Calculated properties

ZnMg4O5 [No. 166], neutral point defect V(Mg) (site 1 of 2), supercell size: 40 atoms / PBEsol / cell spin magnetic moment: 2.005 μB / largest atomic spin magnetic moment: 0.238 μB
ZnCdAs4 [No. 22], point defect Te(As), 1 in every 16 substituted / r2SCAN (remark: doubtful) / substitutional energy: 0.7 eV
WHfO4 [No. 4] / SevenNet-0 (machine-learned potential) / modulus of rigidity (Hill average): 53.32 GPa / Hill Young's modulus E_H: 144.1 GPa / ν_H: 0.351 / polycrystalline longitudinal sound velocity: 4.831 km/s / speed of sound (shear waves, polycrystal): 2.315 km/s / Debye temperature from elastic wave velocities: 339.8 K
FeB-type HfSi, (100) facet, 10.2 Å slab / PBE / average DOS within approximately ±0.2 eV of the Fermi level: 0.491 states/eV per atom
Nb2CN [No. 6] / r2SCAN / average DOS within approximately ±0.4 eV of the Fermi level: 0.340 states/eV per atom
RbKGeF6 [P3m1], (11-20) surface, 8.8 Å film / PBE / conduction band minimum below the vacuum level: 2.7 eV
corundum-type In2O3, (0001) facet, 4.9 Å slab / GLLB-SC / theoretical band gap E_g: 3.1 eV; vs experiment: bulk In2O3 (corundum (α), R-3c): optical gap 3.7 eV
AgCoAs4 [No. 14] / PET-OMat-S (machine-learned potential) / cell volume per atom: 18 Å3/atom